DFT results

When a surface Zn atom (bonded to O and 2 F, and to O of the adsorbate; 0.9 Å below the adsorbate-free surface's top heavy atom) beside intact adsorbed MeOH on fluorinated wurtzite ZnO(10-10) slab, 11.9 F per nm² (adsorption density 0.75 nm⁻²) is calculated with r2SCAN ΔSCF on r2SCAN+rVV10 geometries (remark: its lab check passed, but had no case like this; the surface is metastable, as it has a lower form), the binding energy offset of the zinc 2p3/2 photoemission peak from the substrate's own peak is -0.01 eV, the Zn 2p3/2 BE shift from the substrate line (initial-state part only) is -0.75 eV and the ΔBE_final(Zn 2p3/2) vs. substrate peak is 0.74 eV.